AMSET without the carriers' screening of phonons (r2SCAN's bands fitted to HSE06's, with spin-orbit coupling) gives ordered Ge₀.₅Si₀.₅O₂ in P3₁21 (temperature: 600, bands: hse06, carriers: electrons, doping: 19) an AMSET electron drift mobility at T = 600 K of 17 cm²/Vs, an electron mobility μe at 600 K along the second-highest-mobility axis (AMSET) of 17 cm²/Vs, a POP share of the total electron scattering rate at 600 K (pure crystal) of 96 %, a polar optical phonon scattering rate of electrons in the pure crystal at 600 K of 200.9 per ps, an electron mobility at n = 10¹⁹ cm⁻³ and 600 K (AMSET) of 12 cm²/Vs and an AMSET n-type conductivity at 600 K for n = 10¹⁹ cm⁻³ of 19 S/cm.

GGA-PBEsol gives K4CdP2 in R-3m (remark: with PBEsol standing in) a maximum ¹¹³Cd CSA span of 3263 ppm.

r2SCAN+rVV10 predicts that the (100) surface of CBTSe (BaCu₂SnSe₄) in Ama2 has a VBM depth below vacuum of 3.74 eV.

r2SCAN+rVV10 gives cation-ordered wurtzite Zn₃WN₄ a magnetization M of 0.00 Bohr magnetons per atom.

r²SCAN predicts that potassium copper titanium selenide (KCuTiSe₃) in P2₁/m has a compression modulus of 37 GPa.

AMSET without the carriers' screening of phonons (r2SCAN's bands fitted to HSE06's, with spin-orbit coupling) predicts that Cd₂Zn₂TeSe₃ in C2 has a Fröhlich scattering fraction for holes in the impurity-free crystal at 600 K of 96 %, a best-to-worst-axis S²σ ratio at 600 K from AMSET, at the hole concentration that maximises the best-axis S²σ of 1.1, a (S²σ)_max for hole doping along the highest-PF axis (AMSET, T = 600 K) of 10.4 μW/(cm K²), an electrical conductivity σ computed with AMSET for 10¹⁹ cm⁻³ hole doping at 600 K of 23 S/cm and a μp from AMSET at 600 K and 10¹⁹ holes/cm³ of 14 cm²/Vs.

derived from AMSET without the carriers' screening of phonons (r2SCAN's bands fitted to HSE06's, with spin-orbit coupling), and from the phonons' Boltzmann equation (r2SCAN+rVV10) gives KCuSe in P63/mmc a dimensionless figure of merit at 600 K, optimized over hole concentration, with the phonon thermal conductivity scaled from 300 K of 0.405.

r²SCAN predicts that bismuth palladium telluride (BiPdTe) in P2₁3 has a mass density of 9.68 g cm⁻³, an energy relative to competing phases of -31 meV/atom, an atomisation energy per atom of 3.23 eV/atom and a DOS(EF) of 0.47 per eV per atom. Measurements on BiPdTe (P213) find a density of 10 g/cm³ (michenerite).

r2SCAN+rVV10 predicts that the (110) surface of Ti3Sn7O20 in Cmmm has a γ_surf of 1.50 J m-2.

HSE predicts that Cu₂MgSiTe₄ in I-42m (temperature: 300) has a HSE06 BTE lattice thermal conductivity κL in the best-conducting direction at 300 K of 5.79 W/(m·K), a HSE06-BTE average κ_lat at 300 K with no isotope scattering of 5.57 W/(m·K), a Γ_4ph/Γ_total of heat-carrying modes (300 K, BTE, HSE06) of 17.2 %, a phonon mean-free-path at a normalised accumulated thermal conductivity of 0.5 at 300 K (Peierls–Boltzmann equation, HSE06) of 115.5 nm, a BTE-calculated a-axis lattice thermal conductivity κL at T = 300 K at the HSE06 level of 5.79 W/(m·K) and a lattice thermal conductivity κb at 300 K from HSE06 BTE calculations of 5.79 W/(m·K).

r²SCAN predicts that a Sr₃Ir(CN)₃(0001) slab in P6₃/m has a γ_surf of 0.69 J m-2.

r2SCAN+U gives copper niobate (CuNb₂O₆) in Pbcn a mass density of 5.63 g cm⁻³ and an energy relative to competing phases of -3 meV/atom. Experiment gives CuNb2O6 (phase not stated) a density of 5.6 g/cm³.